Computed values

| Compound | Space group | System | Theory | Remark | Result |
|---|---|---|---|---|---|
| copper aluminum telluride (CuAlTe2) | - | Vac_Cu^× center in a sheet, supercell of 36 atoms | HSE06 | doubtful | total magnetic moment per cell 1 μB |
| α-NiMoO4 | C2/m | Zr substituting for Mo (site 2 of 2), 1 in 4 | BEEF-vdW | - | total magnetic moment per cell 6 μB; largest local spin magnetic moment μ_spin 1.547 μB |
| scandium zinc bismuth oxide (ScZn2BiO6) | R3, No. 146 | In_Zn center (site 2 of 2), 1 out of 8 | PBEsol | doubtful | total magnetic moment per cell 0.313 μB; largest local spin magnetic moment μ_spin 0.015 μB |
| cobalt aluminum silicide (Co3Al3Si) | R-3m, No. 166 | As_Si center, 1 out of 4 | r2SCAN | doubtful | total magnetic moment per cell 5.803 μB |
| β-cristobalite SiO2 | I-42d, No. 122 | Re_Si center, 1 out of 16 | optB86b-vdW | - | total magnetic moment per cell 1 μB; largest local spin magnetic moment μ_spin 0.779 μB |
| rubidium potassium gold antimonide (RbKAuSb) | P2_1/m, No. 11 | Vac_Rb^× center, supercell of 32 atoms | PBEsol | doubtful: the moment doesn't fit the electron count, so bands are partly filled on this k-mesh | total magnetic moment per cell 0.776 μB; largest local spin magnetic moment μ_spin 0.058 μB |
| CsCdBr3 | P63/mmc | neutral Cd vacancy, 30-atom cell | PBEsol | doubtful: the moment doesn't fit the electron count, so bands are partly filled on this k-mesh | total magnetic moment per cell 0.751 μB; largest local spin magnetic moment μ_spin 0.063 μB |
| scheelite-type SrMoO4 | I41/a | Ag substituting for Sr, 1 in 4 | N12 | - | total magnetic moment per cell 1 μB; largest local spin magnetic moment μ_spin 0.331 μB |